Computed values

Calculations on Mn₃Al deposited on a-Al₂O₃ with DFT-r2SCAN (remark: a learned potential made the glass) yield a metal work function after separation from the dielectric of 4.165 eV and an unrelaxed work of separation of 1.660 J/m2.
With r2SCAN+rVV10 with HSE06 band edges, we obtain for In(101) on Y2SiO5(001) (X2 oxyorthosilicate structure) an n-type SBH of 2.61 eV.
With DFT-r2SCAN, we obtain for Ba₃Ni deposited on a-ZrO₂ (remark: a learned potential made the glass) a metal work function after separation from the dielectric of 2.342 eV.
Calculations on the Mo₃Si/Si(110) contact, with Ag segregated at the interface with r2SCAN with HSE06 band edges (remark: this method failed its lab check) yield an n-type SBH of 0.54 eV and a p-type SBH of 0.58 eV.
With r2SCAN+rVV10, we obtain for Ta₆S(001) grown on MgF₂(101) (remark: this method failed a lab check: work of separation) a W_sep of 0.92 J/m2.
Calculations on an a-Mg₀.₇Al₀.₃O₁.₁₅ gate dielectric on Ge with r2SCAN with hybrid band edges (remark: a learned potential made the glass; this method failed its lab check) yield a conduction-edge offset (insulator minus the semiconductor) of 2.247 eV and a valence-edge offset (barrier for holes from the semiconductor into the insulator) of 3.283 eV.
With r2SCAN+rVV10, we obtain for Bi(0001)/FeB-structured HfSi(111) a W_sep of 0.88 J/m2, a Young contact angle θY of 0 ° and an interface spacing of 1.91 angstrom.
With DFT-r2SCAN, we obtain for the BaGe₆/3C-SiC(100) contact an areal energy density of the interface of 1.14 J/m2.
With r2SCAN+rVV10, we obtain for YP(100) grown on K₂PtCl₄(111) a minimum interfacial distance of 2.23 angstrom and an interface dipole of -0.25 eV.
With r2SCAN+rVV10, we obtain for MoSe₂(0001) grown on CuScO₂(101̄0) a W_sep of 0.40 J/m2, a minimum interfacial distance of 2.74 angstrom and an interface dipole of 0.02 eV.
With r2SCAN+rVV10, we obtain for Cu₃Sn(100) grown on SnSe(100) (Pnma) a minimum interfacial distance of 2.73 angstrom and an interface dipole of 0.41 eV.
Calculations on the ScNiGa₂/diamond(111) contact with DFT-r2SCAN yield an areal energy density of the interface of 3.31 J/m2.
Calculations on PtCoO₂(011̄2) grown on InN(112̄0) with r2SCAN+rVV10 yield a minimum interfacial distance of 1.99 angstrom and an interface dipole of 0.51 eV.
With r2SCAN+rVV10, we obtain for LaOF(001) grown on WC(101̄0) (remark: an idealized interface; this method failed its lab check) an inverse interface capacitance 1/Ci (ions relaxed) of 0.1 m²/F and an additional equivalent oxide thickness (EOT) including ionic relaxation of 0.0 angstrom.
With r2SCAN+rVV10, we obtain for Pd(111)/scheelite-structured CaWO₄(001) an interface spacing of 2.27 angstrom.
Calculations on Se(101̄0) grown on rhombohedral BaTiO₃(112̄0) with r2SCAN+rVV10 yield a W_sep of 0.37 J/m2, a minimum interfacial distance of 2.67 angstrom and an interface dipole of 0.10 eV.